cubic carbon (C) in Fd-3m, No. 227, under equibiaxial tensile strain in the (110) plane, relaxed along the normal by r²SCAN -> strain normal to the plane (at 12% biaxial strain) -0.7 %, strain normal to the plane (at 14% biaxial strain) -0.8 %, strain normal to the plane (at 16% biaxial strain) -1.0 %, strain normal to the plane (at 18% biaxial strain) -1.2 %, strain normal to the plane (at 20% biaxial strain) -1.6 %
silicon (Si) in Fd-3m, No. 227, ordered substitutional alloy with C occupying 1/32 of the Si sites, neutral Si31C supercell, space group I-43m, (111)[11-2] shear, all other stress components relaxed by r²SCAN -> strain normal to the plane (at 1.4% shear strain) 0.0 %, strain normal to the plane (at 3.5% shear strain) 0.0 %, strain normal to the plane (at 7% shear strain) 0.1 %, strain normal to the plane (at 10.5% shear strain) 0.1 %, strain normal to the plane (at 14% shear strain) 0.1 %, strain normal to the plane (at 17.5% shear strain) 0.1 %
SiC in P63mc, 4H polytype, in shear on (10-10) along [0001], other stresses relaxed by r²SCAN -> strain normal to the plane (at 21% shear strain) -1.3 %, strain normal to the plane (at 24.5% shear strain) -1.7 %, strain normal to the plane (at 28% shear strain) -2.0 %, strain normal to the plane (at 29.8% shear strain) -2.0 %
hexagonal ruthenium (Ru) in P6_3/mmc, No. 194, shear plane (0001), shear direction [1-100], remaining stresses zero by r²SCAN -> strain normal to the plane (at 1.4% shear strain) 0.0 %, strain normal to the plane (at 3.5% shear strain) 0.1 %, strain normal to the plane (at 7% shear strain) 0.4 %, strain normal to the plane (at 10.5% shear strain) 0.8 %, strain normal to the plane (at 12.2% shear strain) 1.1 %, strain normal to the plane (at 14% shear strain) 1.4 %
gallium nitride (GaN) in P6_3mc, No. 186, ordered substitutional alloy with Sc occupying 1/2 of the Ga sites, WZ, GaScN2 cell, P3m1, net charge 0, full Sc (0001) planes, pure shear on the (10-10)[-12-10] slip system, other σ_ij relaxed by r²SCAN -> strain normal to the plane (at 21% shear strain) 4.0 %, strain normal to the plane (at 24.5% shear strain) 4.9 %
aluminum nitride (AlN) in P6_3mc, No. 186, ordered substitutional alloy with Cd occupying 1/8 of the Al sites, B4 parent lattice, cell formula Al7CdN8, cell symmetry P3m1, total charge 0, shear plane (10-10), shear direction [-12-10], all other stresses zero by r²SCAN -> strain normal to the plane (at 1.4% shear strain) 0.0 %, strain normal to the plane (at 3.5% shear strain) 0.1 %, strain normal to the plane (at 7% shear strain) 0.5 %, strain normal to the plane (at 10.5% shear strain) 0.9 %, strain normal to the plane (at 14% shear strain) 1.5 %, strain normal to the plane (at 17.5% shear strain) 2.0 %
trigonal silica (SiO2) in P3_121, No. 152, α-quartz prototype, biaxial tensile loading, ε_xx = ε_yy, σ_zz = 0, z ⊥ (0001) by r²SCAN (remark: past the peak, where the crystal may have given way; past the first instability in r2SCAN) -> strain normal to the plane (at 40% biaxial strain) -40.9 %
Ir in Fm-3m, in shear on (001) along [100], other stresses relaxed by r²SCAN (remark: past the first instability in r2SCAN) -> strain normal to the plane (at 12.2% shear strain) 2.2 %, strain normal to the plane (at 14% shear strain) 2.8 %, strain normal to the plane (at 15.8% shear strain) 3.5 %, strain normal to the plane (at 17.5% shear strain) 4.4 %
cubic tantalum (Ta) in Im-3m, No. 229, shear plane (123), shear direction [11-1], remaining stresses zero by r²SCAN -> strain normal to the plane (at 11.4% shear strain) -1.0 %, strain normal to the plane (at 12.2% shear strain) -1.2 %, strain normal to the plane (at 14% shear strain) -1.3 %, strain normal to the plane (at 17.5% shear strain) -1.0 %, strain normal to the plane (at 21% shear strain) -0.3 %, strain normal to the plane (at 23% shear strain) 0.3 %
orthorhombic titanium disilicide (TiSi2) in Fddd, No. 70, C54 phase, b < a < c, (011)[0-11] shear, all other stress components relaxed by r²SCAN -> strain normal to the plane (at 21% shear strain) 3.1 %, strain normal to the plane (at 24.5% shear strain) 3.7 %, strain normal to the plane (at 26.2% shear strain) 4.1 %, strain normal to the plane (at 28% shear strain) 4.4 %
cubic indium phosphide (InP) in F-43m, No. 216, shear plane (110), shear direction [1-10], remaining stresses zero by r²SCAN -> strain normal to the plane (at 21% shear strain) -2.6 %, strain normal to the plane (at 24.5% shear strain) -3.5 %, strain normal to the plane (at 28% shear strain) -4.5 %, strain normal to the plane (at 31.5% shear strain) -5.6 %, strain normal to the plane (at 35% shear strain) -6.7 %, strain normal to the plane (at 38.5% shear strain) -8.0 %
hexagonal zinc oxide (ZnO) in P6_3mc, No. 186, wurtzite, (10-10)[-12-10] shear, all other stress components relaxed by r²SCAN -> strain normal to the plane (at 21% shear strain) 2.0 %, strain normal to the plane (at 24.5% shear strain) 2.5 %, strain normal to the plane (at 26.2% shear strain) 2.7 %, strain normal to the plane (at 28% shear strain) 2.9 %
cubic aluminum arsenide (AlAs) in F-43m, No. 216, shear plane (111), shear direction [11-2], remaining stresses zero by r²SCAN -> strain normal to the plane (at 21% shear strain) -0.3 %, strain normal to the plane (at 24.5% shear strain) -0.5 %, strain normal to the plane (at 28% shear strain) -0.8 %, strain normal to the plane (at 31.5% shear strain) -1.1 %, strain normal to the plane (at 35% shear strain) -1.5 %, strain normal to the plane (at 38.5% shear strain) -2.0 %
cubic nickel monoaluminide (NiAl) in Pm-3m, No. 221, shear plane (112), shear direction [-1-11], remaining stresses zero by r²SCAN -> strain normal to the plane (at 21% shear strain) 4.9 %, strain normal to the plane (at 24.5% shear strain) 5.5 %, strain normal to the plane (at 28% shear strain) 6.0 %, strain normal to the plane (at 31.5% shear strain) 6.4 %, strain normal to the plane (at 35% shear strain) 6.5 %, strain normal to the plane (at 38.5% shear strain) 6.3 %
cubic tungsten (W) in Im-3m, No. 229, shear plane (110), shear direction [1-10], remaining stresses zero by r²SCAN -> strain normal to the plane (at 17.5% shear strain) 2.8 %, strain normal to the plane (at 19.2% shear strain) 3.5 %, strain normal to the plane (at 21% shear strain) 4.2 %
cubic gold (Au) in Fm-3m, No. 225, shear plane (111), shear direction [-1-12], remaining stresses zero by r²SCAN -> strain normal to the plane (at 1.4% shear strain) 0.0 %, strain normal to the plane (at 3.5% shear strain) 0.1 %, strain normal to the plane (at 7% shear strain) 0.9 %
cubic platinum (Pt) in Fm-3m, No. 225, shear plane (111), shear direction [-1-12], remaining stresses zero by r²SCAN (remark: a lower, probably false magnetic state was set aside; past the first instability in r2SCAN) -> strain normal to the plane (at 7% shear strain) 1.9 %, strain normal to the plane (at 10.5% shear strain) 3.5 %, strain normal to the plane (at 12.2% shear strain) 4.3 %, strain normal to the plane (at 14% shear strain) 5.1 %, strain normal to the plane (at 15.8% shear strain) 5.9 %, strain normal to the plane (at 17.5% shear strain) 6.7 %
cubic niobium (Nb) in Im-3m, No. 229, shear plane (123), shear direction [11-1], remaining stresses zero by r²SCAN (remark: the structure may change to another form before the highest stress) -> strain normal to the plane (at 17.5% shear strain) 4.4 %, strain normal to the plane (at 21% shear strain) 4.8 %, strain normal to the plane (at 24.5% shear strain) 5.2 %, strain normal to the plane (at 26.2% shear strain) 5.3 %
WSi2 in I4/mmm, C11b structure, in shear on (110) along [1-11], other stresses relaxed by r²SCAN -> strain normal to the plane (at 1.4% shear strain) 0.0 %, strain normal to the plane (at 3.5% shear strain) 0.1 %, strain normal to the plane (at 7% shear strain) 0.4 %, strain normal to the plane (at 10.5% shear strain) 0.9 %, strain normal to the plane (at 14% shear strain) 1.5 %, strain normal to the plane (at 17.5% shear strain) 2.2 %
gallium arsenide (GaAs) in F-43m, No. 216, ordered substitutional alloy with Be occupying 1/8 of the Ga sites, neutral Ga7BeAs8 supercell, space group F-43m, (111)[11-2] shear, all other stress components relaxed by r²SCAN -> strain normal to the plane (at 21% shear strain) -0.2 %, strain normal to the plane (at 24.5% shear strain) -0.3 %, strain normal to the plane (at 28% shear strain) -0.4 %, strain normal to the plane (at 31.5% shear strain) -0.5 %, strain normal to the plane (at 35% shear strain) -0.7 %, strain normal to the plane (at 38.5% shear strain) -0.8 %
tetragonal zirconia (ZrO2) in P4_2/nmc, No. 137, tetragonal structure, in shear on (011) along [100], other stresses relaxed by r²SCAN -> strain normal to the plane (at 5.2% shear strain) -0.6 %, strain normal to the plane (at 7% shear strain) -1.3 %
hexagonal zirconium diboride (ZrB2) in P6/mmm, No. 191, AlB2 structure, sheared on the (10-11) plane in the [-12-10] direction, all other stresses zero by r²SCAN -> strain normal to the plane (at 1.4% shear strain) 0.0 %, strain normal to the plane (at 3.5% shear strain) 0.1 %, strain normal to the plane (at 7% shear strain) 0.3 %, strain normal to the plane (at 10.5% shear strain) 0.8 %, strain normal to the plane (at 14% shear strain) 1.4 %, strain normal to the plane (at 17.5% shear strain) 2.2 %
cubic tantalum nitride (TaN) in Fm-3m, No. 225, shear plane (110), shear direction [1-10], remaining stresses zero by r²SCAN (remark: in r2SCAN the structure is unstable, or nearly so, even before it's strained) -> strain normal to the plane (at 1.4% shear strain) 0.1 %, strain normal to the plane (at 3.5% shear strain) 0.5 %, strain normal to the plane (at 7% shear strain) 2.0 %, strain normal to the plane (at 10.5% shear strain) 3.8 %, strain normal to the plane (at 12.2% shear strain) 5.0 %, strain normal to the plane (at 13% shear strain) 5.7 %
cubic germanium (Ge) in Fd-3m, No. 227, under equibiaxial tensile strain in the (111) plane, relaxed along the normal by r²SCAN -> strain normal to the plane (at 0.8% biaxial strain) -0.3 %, strain normal to the plane (at 2% biaxial strain) -0.7 %, strain normal to the plane (at 4% biaxial strain) -1.3 %, strain normal to the plane (at 6% biaxial strain) -1.9 %, strain normal to the plane (at 8% biaxial strain) -2.6 %, strain normal to the plane (at 10% biaxial strain) -3.1 %
Mo in Im-3m, in shear on (110) along [1-11], other stresses relaxed by r²SCAN -> strain normal to the plane (at 18.8% shear strain) 2.9 %, strain normal to the plane (at 21% shear strain) 3.5 %, strain normal to the plane (at 24.5% shear strain) 4.3 %
tetragonal molybdenum disilicide (MoSi2) in I4/mmm, No. 139, C11b structure, (110)[1-11] shear superimposed on a constant hydrostatic tensile stress of 2 GPa, other stress components relaxed, stress and strain relative to the hydrostatic state by r²SCAN -> strain normal to the plane (at 1.4% shear strain) 0.0 %, strain normal to the plane (at 3.5% shear strain) 0.1 %, strain normal to the plane (at 7% shear strain) 0.4 %, strain normal to the plane (at 10.5% shear strain) 0.8 %, strain normal to the plane (at 14% shear strain) 1.4 %, strain normal to the plane (at 17.5% shear strain) 2.2 %
LiTaO3 in R3c, LiNbO3-type structure, in shear on (0001) along [1-100], other stresses relaxed by r²SCAN -> strain normal to the plane (at 1.4% shear strain) 0.0 %, strain normal to the plane (at 3.5% shear strain) 0.1 %, strain normal to the plane (at 7% shear strain) 0.4 %, strain normal to the plane (at 10.5% shear strain) 0.8 %, strain normal to the plane (at 12.2% shear strain) 1.2 %, strain normal to the plane (at 14% shear strain) 1.6 %
cubic aluminum (Al) in Fm-3m, No. 225, shear plane (110), shear direction [1-10], remaining stresses zero by r²SCAN -> strain normal to the plane (at 1.4% shear strain) 0.0 %, strain normal to the plane (at 3.5% shear strain) 0.0 %, strain normal to the plane (at 7% shear strain) 0.1 %, strain normal to the plane (at 10.5% shear strain) 0.2 %, strain normal to the plane (at 14% shear strain) 0.1 %, strain normal to the plane (at 17.5% shear strain) 0.0 %
cubic calcium fluoride (CaF2) in Fm-3m, No. 225, fluorite, sheared on the (001) plane in the [110] direction, all other stresses relaxed to zero by r²SCAN -> strain normal to the plane (at 1.4% shear strain) 0.0 %, strain normal to the plane (at 3.5% shear strain) 0.0 %, strain normal to the plane (at 7% shear strain) 0.1 %, strain normal to the plane (at 10.5% shear strain) 0.2 %, strain normal to the plane (at 14% shear strain) 0.3 %, strain normal to the plane (at 17.5% shear strain) 0.5 %
cubic ruthenium aluminide (RuAl) in Pm-3m, No. 221, (110)[001] shear at a constant hydrostatic pressure of 8 GPa, other stress components relaxed, stress and strain relative to the hydrostatic state by r²SCAN (remark: run without spin, though a magnetic state lies lower at the highest stress; past the first instability in r2SCAN) -> strain normal to the plane (at 21% shear strain) 4.8 %, strain normal to the plane (at 24.5% shear strain) 6.1 %, strain normal to the plane (at 28% shear strain) 7.2 %, strain normal to the plane (at 31.5% shear strain) 8.3 %
cubic cobalt disilicide (CoSi2) in Fm-3m, No. 225, fluorite-type structure, under a constant hydrostatic pressure of 8 GPa, in shear on (001) along [110], other stresses relaxed, stress and strain counted from the hydrostatic state by r²SCAN -> strain normal to the plane (at 1.4% shear strain) 0.0 %, strain normal to the plane (at 3.5% shear strain) -0.1 %, strain normal to the plane (at 7% shear strain) -0.4 %, strain normal to the plane (at 10.5% shear strain) -1.0 %